{"formula": "non-crystalline SiO2 with 4.1 surface OH groups per square nanometer", "case": "reaction [C4H7O2]* + Mo(CO)6 → [C4H7O2]Mo(CO)5* + CO at a full inhibitor layer of butanoic acid (bound by nPrCOOH + OH* → C4H7O2* + H2O; 3.4 per nm²), less one molecule per cell,, surface cell area 1.45 nm²", "xc": "optB88-vdW//r2SCAN+rVV10", "remark": "not checked against measurements; one patch of a glass that a learned potential made; the slab has a lower form", "ΔE_rxn (separated reactants → adsorbed products) [eV]": 0.18, "net reaction energy with reactants and products at infinite separation [eV]": 0.20}
{"formula": "reduced-density amorphous InGaZnO4 (ρ = 5.24 g cm⁻³)", "case": "O atom (of those within 4 Å) whose 1s level changes most at an O vacancy holding one H (charge +1)", "xc": "HSE06 on r2SCAN geometries", "remark": "such values missed their lab check; a learned potential made the glass; some sites aren't minima in HSE06; some sites include a lasting rearrangement of the glass", "mean magnitude of the ¹⁷O quadrupolar coupling constant C_Q over 24 sites [MHz]": 4.45, "minimum magnitude of the ¹⁷O quadrupolar coupling constant C_Q over 24 sites [MHz]": 2.05, "highest absolute value of C_Q(¹⁷O) across 24 sites [MHz]": 6.90, "spread (1 s.d.) in the absolute value of the nuclear quadrupole coupling constant C_Q of ¹⁷O among 24 sites [MHz]": 1.27, "¹⁷O C_Q magnitude (mean of the 5 sites with 1 Ga and 2 Zn neighbors) [MHz]": 5.01, "size of the quadrupole coupling C_Q of ¹⁷O (mean over the 6 sites where it's bonded to 1 In, 1 Ga and 1 Zn) [MHz]": 5.23}